Calculated properties

MgSrBa$_{2}$Si$_{2}$ (Pmc2$_{1}$); HSE06; computed E$_{g}$: 0.50 eV
Ti$_{2}$PBi (P6$_{3}$/mmc), tellurium-for-phosphorus substitution, 1-in-8 replacement; SevenNet-0 (machine-learned potential); ΔE$_{sub}$: 0.96 eV
(1 0 0)-oriented Mo$_{4}$W$_{2}$TaTi$_{2}$ surface (C2/m), 12.7-Å-thick slab; GAM; average DOS within approximately ±0.2 eV of the Fermi level: 0.922 states/eV per atom
Al$_{6}$CuLa$_{2}$Si$_{4}$ (R$\bar{3}$m); r2SCAN; a-axis lattice constant: 4.169 Å; lattice parameter c: 52.65 Å; mass density: 3.870 g/cm^3; average distance from each atom to its closest neighbor: 2.587 Å; shortest interatomic distance: 2.462 Å
Cs$_{2}$As$_{3}$ (Fmmm); Hartree-Fock; computed widest DOS gap near the Fermi level E$_{F}$: 4.315 eV; computed E$_{LUMO}$ − E$_{HOMO}$: 4.315 eV
(0 0 1)-oriented Pd$_{12}$W surface (Im$\bar{3}$), 11.0-Å-thick slab; vdW-DF3-opt2 (remark: doubtful: it includes the strain energy of another functional's geometry); surface energy: 2.05 J m-2
zirconium diphosphate (ZrP$_{2}$O$_{7}$) (Pnnm), (0 0 1) face, 8.2-Å-thick slab; HSE03; VBM depth below vacuum: 8.22 eV
(1 0 0)-oriented GaIn$_{4}$AsSb$_{4}$ surface (I$\bar{4}$m2), 4.5-Å-thick slab; vdW-DF-cx (remark: doubtful: it includes the strain energy of another functional's geometry); surface energy: 0.48 J m-2
(1 1 0)-oriented NiThSi surface (I4$_{1}$md), 5.7-Å-thick slab; r2SCAN+rVV10; vacuum work function: 3.55 eV
(10$\bar{1}$0)-oriented Al$_{3}$Cu$_{2}$NiY$_{3}$ surface (P$\bar{6}$2m), 18.0-Å-thick slab; rMS-RPBEl (remark: doubtful: it includes the strain energy of another functional's geometry); surface energy: 1.39 J m-2
Y$_{3}$GeTe$_{2}$ (C2/m), scandium-for-yttrium substitution (site 2 of 2), 1-in-18 replacement; rev-vdW-DF2 (remark: doubtful: it includes the strain energy of another functional's geometry); ΔE$_{sub}$: 0.51 eV
Ga2Al3N3P2 (R3m), Ge substituting for P (next to 1 Al and 3 Ga), 1 in 8; r2SCAN+SOC; ΔE$_{sub}$: 1.71 eV
U$_{3}$As$_{4}$ (I$\bar{4}$3d), neutral interstitial carbon atom, 28-atom cell, As-rich growth conditions; HSE06 (remark: doubtful: it includes the strain energy of another functional's geometry); defect formation energy: 1.04 eV
Ag3Cu2 (P4/mmm), (101) surface, 11.1 Å film; r2SCAN; average distance from each atom to its closest neighbor: 2.619 Å; z$_{max}$ − z$_{min}$ of the slab's atomic positions: 10.70 Å; shortest interatomic distance: 2.415 Å
stannite SnHgCu$_{2}$S$_{4}$, germanium-for-mercury substitution, 1-in-4 replacement; r2SCAN; a-axis lattice constant: 5.611 Å; lattice parameter c: 10.88 Å; doped-site bond distance d$_{avg}$, averaged over the 4 nearest neighbours: 2.609 Å; atomic volume change ΔΩ/Ω$_{0}$: 0.357 %
(1 0 0)-oriented Rh$_{2}$ScSi$_{2}$ surface (I4/mmm), 3.9-Å-thick slab; MGGAC; average DOS within approximately ±0.2 eV of the Fermi level: 0.658 states/eV per atom
(1 1 0)-oriented Co$_{2}$Ge$_{3}$O$_{8}$ surface (C2/m), 14.7-Å-thick slab; HSE06; computed E$_{g}$: 3.42 eV
(0 0 1)-oriented Al$_{2}$CuPd$_{6}$ surface (Fmmm), 18.2-Å-thick slab; LDA (VWN); average DOS within approximately ±0.2 eV of the Fermi level: 0.311 states/eV per atom
BiSF (Pnma), neutral F vacancy, 24-atom cell, from the pure elements; r2SCAN+D3(BJ); defect formation energy: 4.53 eV
In$_{5}$As$_{3}$PSb (P1); PBEsol; cell volume per atom: 28.6 Å³ per atom
InCu$_{4}$Ca (F$\bar{4}$3m), neutral copper vacancy defect, supercell of 24 atoms; r2SCAN; average DOS within approximately ±0.4 eV of the Fermi level: 0.429 states/eV per atom
Mn$_{2}$SrF$_{6}$ (C2/m), gold-for-manganese substitution, 1-in-8 replacement; DD-RSH-CAM (remark: not the ground state); computed widest DOS gap near the Fermi level E$_{F}$: 3.158 eV; computed E$_{LUMO}$ − E$_{HOMO}$: 1.878 eV; total magnetic moment per cell: 36 Bohr magnetons; largest local magnetic moment (spin contribution): 4.495 Bohr magnetons
Ti3V2N4 (C2/m), (001) surface, 18.6 Å film; HSE06; average DOS within approximately ±0.2 eV of the Fermi level: 0.296 states/eV per atom
(11$\bar{2}$0)-oriented CrInO$_{2}$ surface (R$\bar{3}$m), 4.5-Å-thick slab; HSE06; largest local magnetic moment (spin contribution): 2.617 Bohr magnetons